Calculated properties

Task: estimate the r2SCAN result for Mn3Ni (P4/mmm).
Answer: bulk modulus K 101 GPa